Calculated properties

1. amorphous InGaZnO4 (cooled at 3 K/ps), Ga atom (bonded to 4 O at 1.82 to 1.93 Å), defect-free, quenched sample 2: r²SCAN with semicore states (remark: such values missed their lab check; a learned potential made the glass) ⁷¹Ga quadrupolar coupling constant C_Q 16.9 MHz